Calculated properties

## Sb substituting for Si at the Σ9 (221)[1-10] symmetric tilt grain boundary in fluorite CoSi2, one solute atom per 1.27 nm²
r2SCAN results
remark: not checked against measurements
energy of the solute at its most stable segregation site minus that on a substitutional site in bulk CoSi₂: -0.63 eV